Calculated properties

| crystal | space group | case | functional | remark | pair interaction energy E_int (negative values indicate attraction) [eV] |
|---|---|---|---|---|---|
| Ag1 B2 Cu4 Pd11 | P4/mmm, #123 | middle dopant pair | r²SCAN | doubtful | 0.186 |
| Fe9 Ge8 Re1 | P-62m, #189 | far configuration | r²SCAN | doubtful | 0.364 |
| Ga3 In12 N13 Si2 | P1, #1 | near configuration | PET-OMat-S (machine-learned potential) | - | -2.301 |
| Cd2Al7GeAs8S2 | Pm | close pair | r²SCAN | doubtful: a label or description may not fit the structure that was computed | -0.133 |